Simulation summary

MACE-MPA-0 (machine-learned potential) run on YbNi2B2C (I4/mmm), (100) surface, 3.5 Å film finished: surface formation energy = 1.76 J/m²
DFT-r2SCAN run on orthorhombic YTaN₂O (Pmc2₁, orthorhombic) (remark: doubtful) finished: electron band mass = 1.04 m0
DFT-HSE06 run on orthorhombic Sc₅ZrRu₆ (Immm, orthorhombic), (001) surface plane, thickness t = 6.7 Å finished: electronic density of states near the Fermi level (within about 0.2 eV) = 0.756 states/eV per atom
DFT-r2SCAN run on hexagonal MgZnIn (P6̄m2, hexagonal), (112̄0) surface plane, thickness t = 13.9 Å finished: electronic density of states near the Fermi level (within about 0.2 eV) = 0.391 states/eV per atom